Simulation summary

At the DFT-HSE06 level, orthorhombic CuHfKS3 [Cmcm] shows a magnetic moment per atom of 0.0 Bohr magnetons per atom. According to r2SCAN+U+rVV10, the (310) surface of Cu2O3 [Fdd2] has a surface energy of 1.1 J/m^2. According to r2SCAN+rVV10, triclinic Cd8Hg2MgS12Tc [P1] has a V/N of 25 Å3/atom. At the r2SCAN+rVV10 level, monoclinic Cd30S16Se16Sn [Cm] shows an enthalpy of formation of -0.7 eV/atom. According to DFT-r2SCAN, fluorite europium(II) fluoride (remark: the magnetic order is undecided) has a magnetic moment per atom of 2.3 Bohr magnetons per atom. At the DFT-r2SCAN level, orthorhombic Cu3La4O6P3Y2 [Cmc2_1] shows a shear modulus G of 61 GPa and a modulus of elasticity of 156 GPa. According to DFT-r2SCAN, the (010) facet of γ-sodium molybdate has a VBM depth below vacuum of 7.3 eV. According to DFT-r2SCAN, rhombohedral As2CaHf [R-3m] has a shear modulus G of 55 GPa and a modulus of elasticity of 133 GPa. According to PBE0, tetragonal lithium aluminate [I-42d] has a theoretical band-gap energy of 7.7 eV. At the DFT-r2SCAN level, hexagonal C3NbZr2 [P6_3/mmc] shows a density of 6.96 g/cc, a decomposition energy ΔEd (compound minus competing phases) of 45 meV/atom, a cohesive energy of 7.63 eV/atom and a Fermi-level density of states of 0.50 per eV per atom. According to DFT-r2SCAN, CoAl5 [I4/mcm] has a density of 3.51 g/cc, a decomposition energy ΔEd (compound minus competing phases) of 30 meV/atom, a cohesive energy of 4.01 eV/atom and a Fermi-level density of states of 0.25 per eV per atom. At the DFT-r2SCAN level, Ti3Al5 [C2/m] shows a magnetic moment per atom of 0.0 Bohr magnetons per atom.